Relaxed structures from a DFT study of these cases:
- an O vacancy with added 2 H near the interface of Al2O3 on GaN(0001)
- an O vacancy near the interface of Al2O3 on GaN(0001)

They can include metastable forms and reference structures, such as a clean host or a free molecule. Learned potentials proposed many of the starting structures, and made any amorphous part.

A periodic cell (Al52Ga75H6N75O78, charge +1, net moment 1 μB), relaxed in HSE06:
286
Lattice="11.4785 0 0 -0.4415 11.47 0 -0.3313 -0.3754 23.6772" pbc="T T T"
N 7.851 5.496 0.04
N 0.79 10.082 0.029
N 8.735 2.454 0.113
N 2.522 4.007 0.077
N 10.945 4.786 0.133
N 6.532 0.171 0.23
N 0.331 1.688 0.192
N 4.739 6.266 0.164
N 6.951 8.552 0.151
N 3.892 9.358 0.19
N 1.675 7.061 0.257
N 10.035 7.831 0.299
N 9.15 10.883 0.29
Ga 5.153 1.482 0.673
Ga 2.152 2.197 0.701
Ga 7.35 3.736 0.676
Ga 2.536 10.627 0.744
Ga 10.469 3.007 0.774
Ga 4.306 4.471 0.753
Ga 1.218 5.243 0.805
Ga 9.566 6.003 0.81
Ga 6.546 6.749 0.774
Ga 3.471 7.568 0.826
Ga 0.335 8.355 0.837
Ga 5.659 9.829 0.826
Ga 10.964 11.337 0.796
Ga 8.294 0.73 0.852
Ga 8.674 9.081 0.89
N 5.181 1.452 2.659
N 2.11 2.213 2.668
N 10.498 2.981 2.72
N 7.39 3.737 2.673
N 4.304 4.499 2.711
N 1.224 5.271 2.743
N 6.524 6.793 2.73
N 2.537 10.631 2.704
N 10.953 11.383 2.735
N 8.284 0.701 2.775
N 9.606 6.022 2.755
N 3.434 7.568 2.757
N 0.35 8.338 2.768
N 8.717 9.096 2.807
N 5.644 9.862 2.758
Ga 3.428 0.947 3.336
Ga 5.635 3.226 3.332
Ga 6.503 0.194 3.361
Ga 0.351 1.709 3.353
Ga 8.723 2.495 3.366
Ga 2.546 3.987 3.36
Ga 10.939 4.758 3.386
Ga 7.835 5.507 3.361
Ga 4.759 6.28 3.363
Ga 1.669 7.051 3.395
Ga 10.054 7.81 3.389
Ga 6.951 8.574 3.402
Ga 3.865 9.364 3.366
Ga 0.792 10.12 3.397
Ga 9.176 10.892 3.387
N 6.516 0.195 5.311
N 3.423 0.956 5.295
N 0.348 1.715 5.309
N 8.739 2.488 5.322
N 5.639 3.241 5.295
N 2.541 4.001 5.318
N 10.944 4.765 5.337
N 7.847 5.531 5.313
N 4.759 6.302 5.317
N 1.666 7.055 5.341
N 10.062 7.819 5.338
N 6.965 8.597 5.342
N 3.866 9.367 5.315
N 0.784 10.121 5.339
N 9.183 10.895 5.331
Ga 8.291 0.697 5.942
Ga 5.185 1.463 5.938
Ga 7.404 3.753 5.945
Ga 4.31 4.515 5.934
Ga 5.634 9.88 5.944
Ga 11.388 -0.062 5.968
Ga 2.104 2.223 5.967
Ga 10.509 2.983 5.974
Ga 1.224 5.275 5.987
Ga 9.612 6.035 5.962
Ga 6.53 6.808 5.952
Ga 3.432 7.58 5.952
Ga 0.346 8.334 5.978
Ga 8.745 9.107 5.958
Ga 2.549 10.646 5.955
N -0.079 -0.058 7.919
N 8.3 0.693 7.895
N 5.179 1.47 7.889
N 2.099 2.234 7.932
N 10.519 2.983 7.939
N 7.41 3.761 7.897
N 4.308 4.534 7.887
N 9.613 6.034 7.914
N 6.544 6.833 7.901
N 3.43 7.593 7.905
N 0.353 8.336 7.931
N 8.766 9.116 7.908
N 5.636 9.893 7.891
N 2.548 10.656 7.901
N 1.219 5.282 7.958
Ga 6.524 0.212 8.512
Ga 8.737 2.476 8.518
Ga 5.634 3.255 8.489
Ga 4.772 6.324 8.495
Ga 6.985 8.639 8.502
Ga 3.868 9.386 8.524
Ga 9.2 10.904 8.549
Ga 3.419 0.96 8.557
Ga 0.351 1.701 8.606
Ga 2.56 4.011 8.564
Ga 10.919 4.776 8.589
Ga 7.849 5.546 8.55
Ga 1.677 7.074 8.579
Ga 10.066 7.81 8.557
Ga 0.793 10.125 8.555
N 5.629 3.269 10.432
N 4.799 6.348 10.434
N 7.002 8.704 10.444
N 6.514 0.253 10.458
N 3.406 0.976 10.525
N 8.735 2.483 10.457
N 2.588 4.019 10.544
N 7.819 5.546 10.52
N 10.057 7.777 10.504
N 3.862 9.409 10.474
N 0.811 10.12 10.495
N 9.228 10.918 10.506
N 0.351 1.688 10.608
N 10.895 4.774 10.577
N 1.707 7.059 10.562
Ga 7.391 3.738 11.046
Ga 5.639 9.948 11.049
Ga 8.294 0.698 11.14
Ga 5.182 1.513 11.056
Ga 10.465 2.958 11.115
Ga 4.379 4.579 11.052
Ga 1.222 5.276 11.111
Ga 6.544 6.905 11.054
Ga 3.488 7.621 11.078
Ga 8.802 9.139 11.065
Ga -0.056 -0.141 11.238
Ga 2.114 2.251 11.208
Ga 9.55 6.048 11.249
Ga 0.345 8.338 11.228
Ga 2.532 10.651 11.156
H 8.316 0.661 12.684
O 6.676 7.473 12.818
O 4.981 1.638 12.95
O 7.279 3.314 12.864
O 4.806 4.687 12.923
O 1.101 5.015 12.945
O 3.968 7.555 12.88
O 9.165 9.015 12.927
O 5.325 10.098 12.893
O 1.826 2.423 13.091
O 10.349 2.933 13.056
O 9.043 6.151 13.111
O -0.238 10.856 13.084
O 2.581 10.918 13.053
Al 4.683 -0.094 13.668
Al 5.608 3.196 13.747
Al 8.237 7.717 13.671
Al 0.425 3.549 13.783
H 0.454 7.588 13.804
Al 5.398 8.452 13.751
Al 8.689 2.848 13.859
Al 4.187 6.082 13.858
Al 10.551 9.451 14.061
Al 1.609 -0.213 14.272
Al 0.935 6.162 14.341
Al 2.727 2.456 14.639
H 3.27 9 14.582
O 8.629 1.304 14.768
O 11.056 4.994 14.8
O 2.687 6.032 14.776
Al 9.29 5.686 14.875
O 6.968 8.713 14.861
O 4.137 3.469 15.006
O 5.189 6.933 14.998
O 4.079 9.373 14.96
O 5.554 0.352 15.116
O 8.862 3.987 15.149
O 9.556 7.583 15.098
O 0.409 0.815 15.221
O 3.047 0.788 15.192
O 6.612 2.916 15.248
O 0.722 9.702 15.168
O 9.451 10.292 15.26
Al 10.13 0.556 15.404
O 1.282 3.178 15.417
Al 7.021 1.148 15.652
O 7.53 5.931 15.739
Al 7.965 9.676 15.979
Al 6.539 7.353 16.118
Al 7.431 4.191 16.305
O 0.825 6.343 16.401
Al 4.487 0.819 16.528
Al 2.543 6.425 16.485
Al -0.183 4.94 16.581
O 7.285 11.12 16.624
Al 0.592 1.964 16.706
Al 4.359 3.887 16.741
O 2.545 8.177 16.794
Al 0.965 9.137 16.831
Al 4.036 9.137 16.751
O 10.294 1.461 16.881
O 9.795 5.804 16.987
Al 9.588 7.571 16.98
O 7.963 8.291 17.087
O 6.126 1.425 17.254
O 3.782 2.325 17.318
O 5.313 8.035 17.34
O 5.912 4.469 17.387
O 3.249 5.152 17.443
O 10.795 8.813 17.394
O 3.959 10.736 17.474
O -0.017 3.532 17.58
O 8.509 3.816 17.775
Al 7.137 0.378 18.138
O 1.487 1.36 18.136
Al 9.542 2.457 18.093
O 1.537 9.84 18.427
Al 9.053 5.35 18.706
O 8.481 1.193 18.818
Al 3.306 2.311 19.028
O 9.678 7.223 18.999
Al 5.067 7.663 19.077
Al 10.254 9.26 19.086
Al 1.516 -0.05 19.208
Al 5.882 4.628 19.22
O 1.623 6.623 19.336
O 8.672 10.101 19.335
O 5.893 10.774 19.27
O -0.646 10.98 19.279
Al 0.293 3.462 19.442
O 2.119 3.656 19.379
Al 2.916 5.298 19.378
O 4.634 6.003 19.415
O 3.72 8.796 19.356
Al 4.082 10.638 19.391
O 10.565 2.171 19.544
O 10.68 4.952 19.485
O 3.384 0.581 19.608
Al 1.914 8.429 19.616
Al 9.861 0.47 19.697
O 4.797 3.266 19.687
O 7.526 5.197 19.707
Al -0.235 6.658 19.837
O 6.49 8.086 19.936
Al 7.113 9.672 19.875
O 0.102 8.486 20.062
O 1.568 -0.31 21.121
O 6.726 2.087 21.347
O 0.523 3.633 21.332
O 3.021 5.152 21.291
O 3.95 10.589 21.317
O 9.314 0.607 21.422
O 2.029 8.615 21.436
O 3.384 2.276 21.534
O 5.791 4.772 21.524
Al 5.237 2.936 21.581
O 8.951 3.852 21.59
O 10.771 6.322 21.571
O 7.244 9.741 21.637
Al 3.145 0.442 21.679
Al 7.591 5.123 21.665
O 8.008 6.913 21.728
O 4.814 7.639 21.725
O 10.023 9.249 21.738
Al 0.465 9.57 21.763
Al 8.34 2.123 21.906
Al 2.227 3.646 21.869
Al 10.589 4.521 21.936
Al 6.621 8.061 21.9
Al 4.464 5.894 21.984
Al 3.638 8.982 22.024
Al 9.61 7.522 22.158
Al 8.762 10.461 22.155
H 6.241 -0.234 22.889
H -0.027 1.295 22.85
H 1.341 6.711 22.916
N 3.084 0.509 23.645
N 5.25 2.865 23.647

A periodic cell (Al52Ga75H6N75O78), relaxed in HSE06:
286
Lattice="11.4785 0 0 -0.4415 11.47 0 -0.3313 -0.3754 23.6772" pbc="T T T"
N 7.87 5.503 0.05
N 0.796 10.096 0.034
N 8.749 2.463 0.12
N 2.53 4.007 0.072
N 10.961 4.791 0.135
N 6.542 0.178 0.236
N 0.339 1.695 0.198
N 4.752 6.272 0.169
N 6.965 8.56 0.153
N 3.906 9.369 0.191
N 1.688 7.067 0.254
N 10.051 7.836 0.283
N 9.16 10.894 0.279
Ga 5.161 1.488 0.676
Ga 2.161 2.2 0.703
Ga 7.361 3.744 0.681
Ga 2.546 10.634 0.742
Ga 10.48 3.015 0.782
Ga 4.312 4.477 0.75
Ga 1.233 5.248 0.804
Ga 9.582 6.013 0.809
Ga 6.559 6.756 0.775
Ga 3.484 7.577 0.822
Ga 0.345 8.364 0.831
Ga 5.671 9.834 0.828
Ga 10.969 11.344 0.799
Ga 8.304 0.736 0.852
Ga 8.69 9.088 0.88
N 5.182 1.454 2.665
N 2.111 2.214 2.673
N 10.5 2.985 2.729
N 7.394 3.74 2.68
N 4.304 4.5 2.712
N 1.228 5.272 2.744
N 6.529 6.795 2.735
N 2.539 10.633 2.707
N 10.952 11.386 2.741
N 8.286 0.703 2.777
N 9.612 6.026 2.757
N 3.436 7.571 2.757
N 0.352 8.34 2.767
N 8.722 9.099 2.803
N 5.647 9.864 2.762
Ga 3.429 0.948 3.343
Ga 5.636 3.228 3.337
Ga 6.505 0.196 3.366
Ga 0.352 1.71 3.363
Ga 8.724 2.496 3.376
Ga 2.548 3.987 3.366
Ga 10.942 4.762 3.393
Ga 7.84 5.51 3.367
Ga 4.761 6.281 3.364
Ga 1.671 7.052 3.396
Ga 10.057 7.813 3.393
Ga 6.954 8.578 3.405
Ga 3.868 9.366 3.37
Ga 0.793 10.121 3.4
Ga 9.176 10.894 3.395
N 6.508 0.194 5.314
N 3.416 0.952 5.302
N 0.341 1.712 5.321
N 8.731 2.485 5.332
N 5.632 3.24 5.299
N 2.533 3.998 5.324
N 10.938 4.764 5.344
N 7.843 5.529 5.32
N 4.752 6.297 5.318
N 1.658 7.049 5.342
N 10.055 7.817 5.342
N 6.957 8.598 5.346
N 3.862 9.364 5.32
N 0.776 10.117 5.342
N 9.173 10.894 5.341
Ga 5.179 1.461 5.946
Ga 4.302 4.511 5.944
Ga 11.381 -0.068 5.981
Ga 8.276 0.695 5.96
Ga 2.098 2.219 5.981
Ga 10.499 2.983 5.985
Ga 7.394 3.752 5.958
Ga 1.218 5.27 6.002
Ga 9.607 6.033 5.977
Ga 6.522 6.806 5.956
Ga 3.424 7.575 5.956
Ga 0.34 8.328 5.987
Ga 8.737 9.103 5.968
Ga 5.627 9.882 5.96
Ga 2.542 10.64 5.962
N -0.094 -0.07 7.931
N 8.269 0.689 7.912
N 5.164 1.467 7.891
N 2.088 2.224 7.944
N 10.5 2.984 7.947
N 7.391 3.757 7.909
N 4.29 4.524 7.893
N 9.601 6.03 7.93
N 6.528 6.828 7.9
N 3.413 7.58 7.902
N 0.34 8.322 7.936
N 8.749 9.106 7.915
N 5.621 9.898 7.908
N 2.533 10.641 7.904
N 1.204 5.268 7.971
Ga 8.72 2.471 8.537
Ga 5.613 3.246 8.512
Ga 4.755 6.316 8.503
Ga 6.965 8.632 8.515
Ga 3.852 9.366 8.535
Ga 6.489 0.219 8.564
Ga 3.414 0.942 8.565
Ga 0.331 1.699 8.609
Ga 2.546 4.002 8.593
Ga 10.906 4.771 8.621
Ga 7.831 5.544 8.561
Ga 1.664 7.057 8.6
Ga 10.053 7.807 8.574
Ga 0.782 10.107 8.57
Ga 9.173 10.898 8.556
N 5.601 3.261 10.446
N 4.769 6.336 10.428
N 6.975 8.686 10.448
N 6.445 0.273 10.524
N 3.391 0.928 10.514
N 8.711 2.472 10.47
N 7.798 5.547 10.525
N 10.046 7.783 10.521
N 3.846 9.369 10.473
N 0.795 10.078 10.511
N 9.184 10.914 10.499
N 0.317 1.681 10.595
N 2.571 3.989 10.574
N 10.859 4.767 10.616
N 1.674 7.028 10.567
Ga 7.367 3.733 11.038
Ga 4.359 4.575 11.082
Ga 6.504 6.89 11.077
Ga 3.459 7.59 11.111
Ga 8.76 9.137 11.079
Ga 5.612 9.932 11.066
Ga -0.092 -0.154 11.205
Ga 8.252 0.693 11.17
Ga 5.092 1.546 11.182
Ga 2.096 2.183 11.191
Ga 10.438 2.947 11.161
Ga 1.17 5.211 11.225
Ga 0.325 8.308 11.207
Ga 2.536 10.611 11.172
Ga 9.522 6.055 11.266
H 8.26 0.617 12.71
H 0.864 6.439 12.744
O 6.631 7.4 12.842
H 0.169 8.39 12.829
O 7.255 3.338 12.857
O 1.124 4.071 12.894
O 4.792 4.804 12.925
O 3.903 7.51 12.911
O 9.068 9.036 12.923
O 5.354 9.987 12.888
O 4.602 2.066 12.985
O -0.298 10.855 13.015
O 1.878 1.671 13.059
O 10.281 2.712 13.073
O 9.074 6.176 13.122
O 2.603 10.717 13.057
Al 8.191 7.707 13.683
Al 0.488 2.602 13.809
Al 5.604 3.358 13.77
Al 5.344 8.376 13.81
Al 8.642 2.87 13.892
Al 4.089 6.083 13.932
Al 1.058 5.423 13.971
Al 10.497 9.476 14.034
Al 4.155 10.809 13.967
Al 1.598 -0.155 14.104
Al 3.084 2.27 14.353
O 8.561 1.335 14.799
O 2.526 5.922 14.805
O 0.222 1.046 14.905
Al 9.382 5.75 14.887
O 6.983 8.637 14.858
O 5.477 0.499 14.981
O 4.191 3.549 15.022
O -0.327 5.246 14.964
O 4.316 9.391 15.004
O 8.946 4.04 15.128
O 5.12 6.875 15.066
O 9.614 7.667 15.084
O 3.032 0.662 15.223
O 6.67 2.985 15.225
O 0.62 9.819 15.152
O 9.396 10.335 15.229
O 1.538 3.01 15.273
Al 10.045 0.586 15.391
Al 6.952 1.18 15.611
O 7.536 5.959 15.671
Al 7.937 9.663 15.952
Al 6.517 7.334 16.133
Al 7.478 4.242 16.279
Al 4.447 0.816 16.519
Al 2.398 6.455 16.512
Al 0.695 2.033 16.625
O 7.211 11.099 16.567
Al 4.337 3.94 16.743
Al -0.202 5.105 16.722
O 2.532 8.222 16.7
Al 4.056 9.125 16.676
Al 0.957 9.176 16.794
O 10.382 1.437 16.866
O 9.69 5.863 16.989
O 0.772 6.458 17.044
Al 9.607 7.641 16.981
O 7.963 8.306 17.095
O 6.105 1.423 17.215
O 3.806 2.354 17.327
O 5.929 4.501 17.377
O 5.314 8.027 17.363
O 10.769 8.919 17.39
O 0.069 3.559 17.487
O 3.25 5.216 17.45
O 3.975 10.726 17.465
O 8.538 3.821 17.756
O 1.492 1.323 18.049
Al 9.566 2.446 18.031
Al 7.128 0.372 18.087
O 1.554 9.842 18.425
O 8.498 1.181 18.746
Al 9.06 5.381 18.698
Al 3.383 2.334 19.041
O 9.71 7.265 19.015
Al 5.071 7.671 19.081
Al 10.269 9.281 19.097
Al 1.529 -0.037 19.172
Al 5.911 4.643 19.195
O 5.903 10.798 19.263
O -0.631 11.002 19.311
Al 0.324 3.475 19.382
O 2.157 3.649 19.376
O 10.727 4.976 19.391
Al 2.938 5.318 19.381
O 4.667 6.004 19.446
O 3.734 8.805 19.395
O 8.684 10.124 19.357
Al 4.088 10.642 19.358
O 10.574 2.202 19.495
O 1.7 6.644 19.507
O 3.397 0.597 19.593
Al 1.934 8.451 19.639
Al 9.868 0.491 19.674
O 4.856 3.272 19.698
O 7.549 5.206 19.707
Al -0.178 6.673 19.796
O 6.494 8.106 19.947
Al 7.117 9.693 19.872
O 0.125 8.51 20.067
O 1.584 -0.281 21.12
O 0.536 3.644 21.304
O 3.066 5.122 21.307
O 3.974 10.613 21.316
O 9.33 0.633 21.408
O 6.748 2.095 21.365
O 3.415 2.28 21.532
O 10.776 6.31 21.537
O 2.039 8.662 21.465
Al 5.263 2.952 21.586
O 8.975 3.863 21.59
O 5.824 4.779 21.553
O 7.251 9.76 21.639
Al 3.163 0.45 21.669
Al 7.613 5.135 21.666
O 8.02 6.924 21.73
O 4.828 7.649 21.743
O 10.036 9.261 21.74
Al 0.478 9.6 21.756
Al 8.361 2.138 21.912
Al 2.241 3.64 21.856
Al 10.614 4.525 21.938
Al 6.633 8.075 21.894
Al 4.489 5.899 21.983
Al 3.658 9.004 22.017
Al 9.634 7.525 22.131
Al 8.775 10.478 22.137
H 6.248 -0.227 22.894
H -0.019 1.3 22.857
H 1.355 6.719 22.914
N 3.095 0.517 23.647
N 5.263 2.872 23.657
